First-principles data

Q: What does scalar-relativistic ωB97M-V give for an isolated pair of neutral Sr and Os atoms (lowest electronic state found, relative to the separate atoms) (remark: not checked against measurements; lacks spin-orbit coupling, which matters here)?
A: The V(r = 1.8 Å) is 4.234 eV, the V(r = 2 Å) is 1.050 eV and the V(r = 2.2 Å) is -0.009 eV.

Task: estimate the scalar-relativistic PBE0 result for a neutral Te atom interacting with a neutral Ta atom in vacuum (lowest electronic state found, relative to the separate atoms) (remark: not checked against measurements).
Answer: V(r = 0.9 Å) 458.7 eV and V(r = 1 Å) 293.1 eV

Task: estimate the scalar-relativistic ωB97M-V result for a neutral H atom interacting with a neutral Sb atom in vacuum (lowest electronic state found, relative to the separate atoms) (remark: not checked against measurements).
Answer: V(r = 1.2 Å) 1.463 eV, V(r = 1.3 Å) -0.429 eV and V(r = 1.4 Å) -1.582 eV

Task: estimate the scalar-relativistic ωB97M-V result for a neutral He atom interacting with a neutral Al atom in vacuum (lowest electronic state found, relative to the separate atoms) (remark: not checked against measurements).
Answer: V(r = 0.05 Å) 5441.4 eV, V(r = 0.07 Å) 3503.3 eV, V(r = 0.1 Å) 2115.0 eV, V(r = 0.125 Å) 1497.7 eV, V(r = 0.15 Å) 1106.1 eV and V(r = 0.2 Å) 659.2 eV

Q: What does scalar-relativistic Hartree-Fock give for an isolated pair of neutral Ne and Ca atoms (lowest electronic state found, relative to the separate atoms) (remark: not checked against measurements)?
A: The V(r = 2.6 Å) is 0.387 eV, the V(r = 2.8 Å) is 0.292 eV, the V(r = 3 Å) is 0.219 eV, the V(r = 3.25 Å) is 0.149 eV and the V(r = 3.5 Å) is 0.098 eV.

Task: estimate the scalar-relativistic ωB97M-V result for a neutral Tc atom interacting with a neutral Hg atom in vacuum (lowest electronic state found, relative to the separate atoms) (remark: not checked against measurements).
Answer: V(r = 2.6 Å) 0.120 eV

Q: What does scalar-relativistic MP2 give for a neutral Ar atom interacting with a neutral Re atom in vacuum (lowest electronic state found, relative to the separate atoms) (remark: not checked against measurements; lacks spin-orbit coupling, which matters here)?
A: The V(r = 1 Å) is 140.6 eV, the V(r = 1.1 Å) is 90.67 eV, the V(r = 1.2 Å) is 59.67 eV, the V(r = 1.3 Å) is 40.06 eV, the V(r = 1.4 Å) is 26.95 eV and the V(r = 1.5 Å) is 18.33 eV.

Q: What does scalar-relativistic Hartree-Fock give for a neutral Rb atom interacting with a neutral Ta atom in vacuum (lowest electronic state found, relative to the separate atoms) (remark: not checked against measurements)?
A: The V(r = 0.8 Å) is 567.9 eV, the V(r = 0.9 Å) is 357.0 eV and the V(r = 1 Å) is 230.9 eV.

Q: What does scalar-relativistic CCSD(T) give for a neutral Pd atom interacting with a neutral Cd atom in vacuum (lowest electronic state found, relative to the separate atoms) (remark: not checked against measurements)?
A: The V(r = 1.5 Å) is 28.60 eV, the V(r = 1.6 Å) is 17.94 eV, the V(r = 1.8 Å) is 6.406 eV, the V(r = 2 Å) is 1.617 eV, the V(r = 2.2 Å) is -0.226 eV and the V(r = 2.4 Å) is -0.802 eV.

Task: estimate the scalar-relativistic CCSD(T) result for an isolated pair of neutral He and Sn atoms (lowest electronic state found, relative to the separate atoms) (remark: not checked against measurements).
Answer: V(r = 2.4 Å) 0.095 eV and V(r = 2.6 Å) 0.034 eV

Q: What does scalar-relativistic Hartree-Fock give for a neutral Ne atom interacting with a neutral Ti atom in vacuum (lowest electronic state found, relative to the separate atoms) (remark: not checked against measurements)?
A: The V(r = 1.5 Å) is 6.324 eV, the V(r = 1.6 Å) is 4.207 eV, the V(r = 1.8 Å) is 2.037 eV, the V(r = 2 Å) is 1.159 eV, the V(r = 2.2 Å) is 0.759 eV and the V(r = 2.4 Å) is 0.535 eV.

Task: estimate the scalar-relativistic LDA result for an isolated pair of neutral Al and Ir atoms (lowest electronic state found, relative to the separate atoms) (remark: not checked against measurements; lacks spin-orbit coupling, which matters here).
Answer: V(r = 0.9 Å) 176.0 eV, V(r = 1 Å) 108.9 eV, V(r = 1.1 Å) 67.33 eV, V(r = 1.2 Å) 40.87 eV, V(r = 1.3 Å) 24.21 eV and V(r = 1.4 Å) 13.64 eV

Task: estimate the scalar-relativistic ωB97M-V result for a neutral Cr atom interacting with a neutral Hf atom in vacuum (lowest electronic state found, relative to the separate atoms) (remark: not checked against measurements; lacks spin-orbit coupling, which matters here).
Answer: V(r = 1 Å) 120.7 eV, V(r = 1.1 Å) 71.84 eV, V(r = 1.2 Å) 42.72 eV, V(r = 1.3 Å) 25.13 eV, V(r = 1.4 Å) 14.70 eV and V(r = 1.5 Å) 8.291 eV

Q: What does scalar-relativistic CCSD(T) give for an isolated pair of neutral He and Mn atoms (lowest electronic state found, relative to the separate atoms) (remark: not checked against measurements)?
A: The V(r = 3.25 Å) is 0.042 eV.

Task: estimate the scalar-relativistic ωB97M-V result for a neutral P atom interacting with a neutral Cd atom in vacuum (lowest electronic state found, relative to the separate atoms) (remark: not checked against measurements).
Answer: V(r = 2 Å) 1.164 eV, V(r = 2.2 Å) 0.312 eV, V(r = 2.4 Å) -0.160 eV and V(r = 2.6 Å) -0.279 eV

Task: estimate the scalar-relativistic CCSD(T) result for a neutral Zn atom interacting with a neutral Br atom in vacuum (lowest electronic state found, relative to the separate atoms) (remark: not checked against measurements).
Answer: V(r = 1.4 Å) 17.36 eV, V(r = 1.5 Å) 10.41 eV, V(r = 1.6 Å) 5.821 eV, V(r = 1.8 Å) 0.879 eV, V(r = 2 Å) -1.054 eV and V(r = 2.2 Å) -1.619 eV